formula; symmetry; case; functional; result
SnGeSSe; R3m; (11-20) surface, film thickness 4.0 Å; HSE06@PBE; EA 3.55 eV
TiZrHfGeO8; I-4; -; SevenNet-0 (machine-learned potential); enthalpy of formation -2.93 eV atom⁻¹
NbYBa2O6; Fm-3m; (110) surface, film thickness 9.0 Å; DFT (r2SCAN); "mean nearest-neighbor separation 2.153 angstrom; vertical distance between the film's topmost and bottommost nuclei 8.513 angstrom; shortest interatomic distance d_min 1.836 angstrom"
rock salt SnTe; Fm-3m; (001) surface, film thickness 12.5 Å; DFT (PBEsol); "mean nearest-neighbor separation 2.960 angstrom; vertical distance between the film's topmost and bottommost nuclei 9.481 angstrom; shortest interatomic distance d_min 2.944 angstrom"